First-principles data

- rhombohedral Co3GeNaO8 in No. 166, element: O, hole: whole: r²SCAN, with a whole hole (remark: may be 1 to 2 eV off in a magnet with no gap) first inflection point of the O K-edge with a full core hole 530.1 eV, position of the lowest-energy peak in the oxygen K-edge X-ray absorption spectrum calculated with a full 1s core hole 530.6 eV, photon energy of the most intense O 1s NEXAFS resonance with a full core hole 530.6 eV